DFT results

Hg3ZnSe4 (space group I-42m) was studied in r²SCAN+rVV10, where its shear elastic modulus equals 16 GPa and its elastic modulus equals 43 GPa.

Within r2SCAN, monoclinic Pt<sub>3</sub>Si (platinum silicide) (space group C2/m, #12) is found to have a shear elastic modulus of 63 GPa and an elastic modulus of 173 GPa.

Within r²SCAN+U, rhombohedral La<sub>2</sub>CoGaO<sub>6</sub> (lanthanum cobalt gallium oxide) (space group R-3, #148) is found to have a shear elastic modulus of 74 GPa and an elastic modulus of 197 GPa.

rhombohedral AlS (aluminium monosulfide) (space group R3m, #160) was studied in r2SCAN, where its shear elastic modulus equals 16 GPa and its elastic modulus equals 40 GPa.